First-principles data

formula, space group, case, method, remark, result
Cd6TeS5, P31m, -, PET-OMat-S+D3(BJ) (machine-learned potential), -, "elastic stiffness c44 12.62 GPa; Poisson's ratio (Hill) 0.374; speed of sound (longitudinal, polycrystalline) 3.850 km s⁻¹; isotropic aggregate VS 1.724 km s⁻¹; elastic Debye temperature θD 194.0 K"
WAu7, I4/mmm, -, EAM (force field), doubtful: it relaxed to a cell whose proportions differ from the given one's by over 8%, "elastic stiffness c44 44.98 GPa; Poisson's ratio (Hill) 0.420; speed of sound (longitudinal, polycrystalline) 3.261 km s⁻¹; isotropic aggregate VS 1.208 km s⁻¹; elastic Debye temperature θD 158.1 K"
In7PAs2Sb4, R3m, -, PET-OMAD-S (machine-learned potential), -, "elastic stiffness c44 18.42 GPa; Poisson's ratio (Hill) 0.307; empirical Vickers hardness estimate 3.091 GPa; speed of sound (longitudinal, polycrystalline) 3.634 km s⁻¹; isotropic aggregate VS 1.918 km s⁻¹; elastic Debye temperature θD 202.4 K"
CdZn4S2Se3, R3m, -, PET-OMat-S (machine-learned potential), -, "elastic stiffness c44 22.21 GPa; Poisson's ratio (Hill) 0.304; speed of sound (longitudinal, polycrystalline) 4.356 km s⁻¹; isotropic aggregate VS 2.312 km s⁻¹; elastic Debye temperature θD 268.9 K"
HfMoSe3Te, P3m1, -, rVV10, -, elastic stiffness c44 15.30 GPa; Poisson's ratio (Hill) 0.226
Mg2Cd5Se2Te5, R3m, -, PET-OMat-S (machine-learned potential), -, "elastic stiffness c44 12.19 GPa; Poisson's ratio (Hill) 0.333; speed of sound (longitudinal, polycrystalline) 3.335 km s⁻¹; isotropic aggregate VS 1.670 km s⁻¹; elastic Debye temperature θD 172.7 K"
K2LiMnH6, P-3m1, -, PET-OMat-S (machine-learned potential), -, "elastic stiffness c44 4.01 GPa; Poisson's ratio (Hill) 0.212; speed of sound (longitudinal, polycrystalline) 4.042 km s⁻¹; isotropic aggregate VS 2.444 km s⁻¹; elastic Debye temperature θD 334.5 K"
CdZn3S3Te, R3m, -, Stillinger-Weber (force field), -, "elastic stiffness c44 30.62 GPa; Poisson's ratio (Hill) 0.309; speed of sound (longitudinal, polycrystalline) 4.964 km s⁻¹; isotropic aggregate VS 2.611 km s⁻¹; elastic Debye temperature θD 304.8 K"
FeCo2Ni9, P4/mmm, at 4 GPa, r2SCAN, -, elastic stiffness c44 145.1 GPa; maximum spin magnetic moment on a single atom 3.168 Bohr magnetons
La2TiN2Se2, I4/mmm, -, PBEsol, -, "elastic stiffness c44 47.06 GPa; Poisson's ratio (Hill) 0.247; speed of sound (longitudinal, polycrystalline) 5.354 km s⁻¹; isotropic aggregate VS 3.103 km s⁻¹; elastic Debye temperature θD 390.1 K"
V3CrAl2C2, P3m1, -, PET-OMat-S (machine-learned potential), -, "elastic stiffness c44 134.5 GPa; Poisson's ratio (Hill) 0.195; speed of sound (longitudinal, polycrystalline) 8.158 km s⁻¹; isotropic aggregate VS 5.023 km s⁻¹; elastic Debye temperature θD 724.6 K"
DyCsSe2, R-3m, -, MACE-MPA-0 (machine-learned potential), -, "elastic stiffness c44 20.65 GPa; Poisson's ratio (Hill) 0.238; speed of sound (longitudinal, polycrystalline) 3.340 km s⁻¹; isotropic aggregate VS 1.959 km s⁻¹; elastic Debye temperature θD 201.1 K"